Task: estimate the RPBE result for an ordered alloy with Be on 1 of 8 Ga sites in GaAs in F-43m (neutral Ga7BeAs8 cell of symmetry F-43m, in shear on (111) along [11-2], other stresses relaxed).
Answer: Cauchy shear stress τ under 21% shear deformation 4.45 GPa, Cauchy shear stress τ under 24.5% shear deformation 4.85 GPa, Cauchy shear stress τ under 28% shear deformation 5.16 GPa, Cauchy shear stress τ under 31.5% shear deformation 5.38 GPa, Cauchy shear stress τ under 35% shear deformation 5.51 GPa and Cauchy shear stress τ under 38.5% shear deformation 5.50 GPa

Q: What does RPBE give for AlN in P63mc (wurtzite structure, in shear on (11-22) along [11-2-3], other stresses relaxed)?
A: The Cauchy shear stress τ under 1.4% shear deformation is 1.76 GPa, the Cauchy shear stress τ under 3.5% shear deformation is 4.32 GPa, the Cauchy shear stress τ under 7% shear deformation is 8.24 GPa, the Cauchy shear stress τ under 10.5% shear deformation is 11.3 GPa, the Cauchy shear stress τ under 12.2% shear deformation is 12.4 GPa and the Cauchy shear stress τ under 14% shear deformation is 13.0 GPa.

Q: What does RPBE give for Cu in Fm-3m (in shear on (001) along [110], other stresses relaxed)?
A: The Cauchy shear stress τ under 1.4% shear deformation is 0.99 GPa, the Cauchy shear stress τ under 3.5% shear deformation is 2.43 GPa, the Cauchy shear stress τ under 7% shear deformation is 4.57 GPa, the Cauchy shear stress τ under 10.5% shear deformation is 6.18 GPa and the Cauchy shear stress τ under 14% shear deformation is 7.25 GPa.

Q: What does RPBE give for GaN in P63mc (wurtzite structure, in shear on (10-11) along [-12-10], other stresses relaxed)?
A: The Cauchy shear stress τ under 21% shear deformation is 17.5 GPa, the Cauchy shear stress τ under 24.5% shear deformation is 19.4 GPa, the Cauchy shear stress τ under 28% shear deformation is 20.8 GPa, the Cauchy shear stress τ under 31.5% shear deformation is 21.3 GPa and the Cauchy shear stress τ under 35% shear deformation is 20.8 GPa.

Q: What does PBEsol give for SiC in P6_3mc (4H polytype, in shear on (11-20) along [0001], other stresses relaxed)?
A: The Cauchy shear stress τ under 21% shear deformation is 29.6 GPa, the Cauchy shear stress τ under 24.5% shear deformation is 33.0 GPa, the Cauchy shear stress τ under 28% shear deformation is 35.7 GPa and the Cauchy shear stress τ under 31.5% shear deformation is 37.6 GPa.

Q: What does PBEsol give for an ordered alloy with Ge on 1 of 2 Si sites in Si in Fd-3m (neutral SiGe cell of symmetry F-43m, in shear on (111) along [11-2], other stresses relaxed)?
A: The Cauchy shear stress τ under 21% shear deformation is 5.73 GPa, the Cauchy shear stress τ under 24.5% shear deformation is 5.81 GPa, the Cauchy shear stress τ under 28% shear deformation is 5.90 GPa, the Cauchy shear stress τ under 29.8% shear deformation is 5.96 GPa, the Cauchy shear stress τ under 31.5% shear deformation is 5.91 GPa and the Cauchy shear stress τ under 33.2% shear deformation is 5.68 GPa.

Q: What does r²SCAN give for InP in F-43m (in shear on (001) along [100], other stresses relaxed)?
A: The Cauchy shear stress τ under 21% shear deformation is 9.18 GPa, the Cauchy shear stress τ under 24.5% shear deformation is 10.3 GPa, the Cauchy shear stress τ under 28% shear deformation is 11.1 GPa and the Cauchy shear stress τ under 29.8% shear deformation is 11.4 GPa.